Calculated properties

Within r2SCAN, Ti2WRh [P4/mmm] is found to have an E$_{form}$ of -0.48 eV per atom. ClF$_2$GeRb [P2$_1$/m] was studied in PBEsol+D3(BJ) (remark: doubtful: it includes the strain energy of another functional's geometry), where its E$_{form}$ equals -2.12 eV per atom. Cd5S3Se2 [Imm2] was studied in PET-OMAD-S+D3(BJ) (machine-learned potential), where its E$_{form}$ equals -0.59 eV per atom. the Pd-Cu-Ga compound PdCuGa [I4mm] was studied in r2SCAN, where its E$_{form}$ equals -0.34 eV per atom. Within PBEsol, Lu2Rh5B4 [Fmmm] is found to have an E$_{form}$ of -0.72 eV per atom. Within MACE-MPA-0 (machine-learned potential), the yttrium tin sulfide Y$_5$SnS$_4$ [I4/m] is found to have an E$_{form}$ of -1.72 eV per atom. AsBe$_2$GeP$_3$Si [P1] was studied in PBEsol, where its E$_{form}$ equals -0.29 eV per atom. C$_2$Ge$_3$ [Imm2] was studied in LDA (remark: doubtful: it includes the strain energy of another functional's geometry), where its E$_{form}$ equals 0.51 eV per atom. Sn7C [P-43m] was studied in MACE-MPA-0 (machine-learned potential), where its E$_{form}$ equals 0.33 eV per atom. the hafnium zirconium titanium sulfide HfZrTi$_2$S$_8$ [P$\bar{1}$] was studied in r2SCAN+D3(BJ), where its E$_{form}$ equals -1.72 eV per atom. Within PBEsol, the lead cadmium sulfide Pb$_3$CdS$_4$ [Pm$\bar{3}$m] is found to have an E$_{form}$ of -0.50 eV per atom. RuFeAl2 [Fm-3m] was studied in PBEsol, where its E$_{form}$ equals -0.49 eV per atom. When Nb2O5 (phase not stated) is measured, the formation enthalpy is -1940 kJ/mol (298 K). Within LDA, Nb$_2$O$_5$ (niobia) [P2$_1$/m] (remark: doubtful: it includes the strain energy of another functional's geometry) is found to have an E$_{form}$ of -2.97 eV per atom. Within PBEsol, Ba$_4$Pd$_2$STe [Imma] is found to have an E$_{form}$ of -1.05 eV per atom. C$_2$Ge$_5$Si$_3$ [Imm2] was studied in LDA (remark: doubtful: it includes the strain energy of another functional's geometry), where its E$_{form}$ equals 0.40 eV per atom. Within r2SCAN+D3(BJ), a 2D form of AsClSe [C2/m] (1 layer) is found to have an E$_{form}$ of -0.36 eV per atom. A sheet of HfZrTiTe6 [Cm] (1 layer) was studied in rev-vdW-DF2, where its E$_{form}$ equals -0.70 eV per atom. Within HSE06, the niobium vanadium germanide Nb$_4$VGe$_3$ [I4/mcm] (remark: doubtful: it includes the strain energy of another functional's geometry) is found to have an E$_{form}$ of -0.61 eV per atom. Within BEEF-vdW, Mn3Co2IrSi6 [C2/m] is found to have an E$_{form}$ of -0.43 eV per atom. BCl$_2$O$_3$RbZn$_2$ [R32] was studied in PBEsol, where its E$_{form}$ equals -1.87 eV per atom. the Zr-Ti-Au-In compound ZrTi$_3$Au$_4$In$_8$ [I4/mmm] was studied in vdW-DF2 (remark: doubtful: it includes the strain energy of another functional's geometry), where its E$_{form}$ equals 0.05 eV per atom. Within PBEsol, the Mn-Co-Ni compound MnCo$_3$Ni$_6$ [P2$_1$/m] is found to have an E$_{form}$ of 0.00 eV per atom. Within r2SCAN, Ca2Fe2P2CN [Imma] is found to have an E$_{form}$ of -0.67 eV per atom. Within PBEsol, the scandium aluminum vanadium oxide ScAlV$_2$O$_8$ [I$\bar{4}$m2] is found to have an E$_{form}$ of -2.63 eV per atom.